Simulation summary

NiSb₂ (No. 205) by DFT (PBEsol) → bulk modulus B0 104 GPa